{"compound": "columbite cobalt niobate", "method": "BLYP", "magnetic moment per atom [μ_B/atom]": 0.33}
{"compound": "santarosaite (copper metaborate)", "method": "r2SCAN+D4", "magnetic moment per atom [μ_B/atom]": 0.10}
{"compound": "AuBe5-type ZrNi5", "space_group": "F-43m, no. 216", "method": "DFT-r2SCAN", "magnetic moment per atom [μ_B/atom]": 0.26}
{"compound": "vuorelainenite (MnV2O4)", "lab value": "saturation moment per atom 0.293 μB (spinel, 4 K)", "method": "LAK", "magnetic moment per atom [μ_B/atom]": 0.43}
{"compound": "2-manganese tetraphosphide", "space_group": "P-1, no. 2", "method": "r2SCAN+D4", "magnetic moment per atom [μ_B/atom]": 0.00}
{"compound": "Ce3Ga3Ge2O10S3", "space_group": "P-62c, no. 190", "method": "r2SCAN+D4", "magnetic moment per atom [μ_B/atom]": 0.00}
{"compound": "rock-salt uranium monoxide", "method": "HSEsol", "magnetic moment per atom [μ_B/atom]": 1.08}
{"compound": "La4FeSb2S10", "space_group": "Pbcm, no. 57", "method": "revPBE+D3", "remark": "in its own antiferromagnetic order", "magnetic moment per atom [μ_B/atom]": 0.00}
{"compound": "Tb3Fe5O12 (terbium iron garnet)", "space_group": "Ia-3d, no. 230", "lab value": "saturation moment per atom 0.91 μB (garnet)", "method": "r2SCANh", "remark": "4f moments left out", "magnetic moment per atom [μ_B/atom]": 0.25}
{"compound": "YbP", "space_group": "Fm-3m", "method": "vdW-DF3-opt2", "magnetic moment per atom [μ_B/atom]": 0.00}
{"compound": "pyrite-type RhSe2", "space_group": "Pa-3", "method": "PBE0", "magnetic moment per atom [μ_B/atom]": 0.26}
{"compound": "SrFe2As2 (Sr-122)", "space_group": "I4/mmm, no. 139", "method": "PBE+U", "remark": "in its own antiferromagnetic order", "magnetic moment per atom [μ_B/atom]": 0.00}
{"compound": "Fe3Al2Si3O12", "space_group": "Ia-3d, no. 230", "method": "PBE+U", "remark": "in its own antiferromagnetic order", "magnetic moment per atom [μ_B/atom]": 0.00}
{"compound": "C15 TaCo2", "space_group": "Fd-3m", "method": "optB86b-vdW", "magnetic moment per atom [μ_B/atom]": 0.20}
{"compound": "BaMn2Sb2", "space_group": "I4/mmm, no. 139", "method": "DFT (LDA)", "remark": "in its own antiferromagnetic order", "magnetic moment per atom [μ_B/atom]": 0.00}
{"compound": "V5Si3", "space_group": "I4/mcm", "method": "optB86b-vdW", "magnetic moment per atom [μ_B/atom]": 0.00}
{"compound": "CrOCl (chromium(III) oxychloride)", "space_group": "Pmmn, no. 59", "method": "B3LYP", "remark": "it relaxed far from the starting structure", "magnetic moment per atom [μ_B/atom]": 1.00}
{"compound": "GdAg2", "space_group": "I4/mmm, no. 139", "method": "HSE06+D3", "remark": "in its own antiferromagnetic order", "magnetic moment per atom [μ_B/atom]": 0.00}
{"compound": "C15 ScNi2", "method": "revPBE", "magnetic moment per atom [μ_B/atom]": 0.00}
{"compound": "C15 NbCo2", "space_group": "Fd-3m", "method": "DFT-PBE", "magnetic moment per atom [μ_B/atom]": 0.00}
{"compound": "TiOBr", "space_group": "Pmmn", "method": "MS2", "remark": "in its own antiferromagnetic order", "magnetic moment per atom [μ_B/atom]": 0.00}
{"compound": "hexagonal Pd2Ge", "method": "r2SCAN+D3", "magnetic moment per atom [μ_B/atom]": 0.00}
{"compound": "orthorhombic heptachromium tricarbide", "method": "DFT (LDA)", "magnetic moment per atom [μ_B/atom]": 0.00}
{"compound": "C14 LaOs2", "method": "SCAN", "magnetic moment per atom [μ_B/atom]": 0.00}